Computed values

PET-OMat-S (machine-learned potential) run on Mn4ZnAl (Cmmm) finished: frequency of the lowest Γ-point optical mode (negative values denote imaginary frequencies) = 187.4 cm⁻¹
r²SCAN run on Sr2RuH6 (Fm-3m), +1% biaxial strain in the (001) plane finished: frequency of the lowest Γ-point optical mode (negative values denote imaginary frequencies) = 131.6 cm⁻¹, direction-averaged optical dielectric constant = 3.978, long-wavelength index of refraction (isotropic average) = 1.994, double refraction (n_e − n_o) = -0.004
MACE-MPA-0 (machine-learned potential) run on Rb2MgSiSe4 (I-42m) finished: frequency of the lowest Γ-point optical mode (negative values denote imaginary frequencies) = 14.15 cm⁻¹
PBEsol run on Au2MgSiSe2Te2 (C2), on the lattice of Au2CdSiSe2Te2 finished: frequency of the lowest Γ-point optical mode (negative values denote imaginary frequencies) = 26.22 cm⁻¹
PET-MAD-S 1.6 (machine-learned potential) run on AgAuCuSbS4 (P222) finished: frequency of the lowest Γ-point optical mode (negative values denote imaginary frequencies) = -52.73 cm⁻¹
PET-OMAD-S (machine-learned potential) run on Si5C4Ge (Cm) finished: frequency of the lowest Γ-point optical mode (negative values denote imaginary frequencies) = 134.6 cm⁻¹
PBEsol run on pseudowollastonite-type SrSiO3, +0.8% biaxial strain in the (100) plane finished: frequency of the lowest Γ-point optical mode (negative values denote imaginary frequencies) = 83.60 cm⁻¹
optPBE-vdW run on Ag2HgGeS3Te (Cm) finished: frequency of the lowest Γ-point optical mode (negative values denote imaginary frequencies) = 13.78 cm⁻¹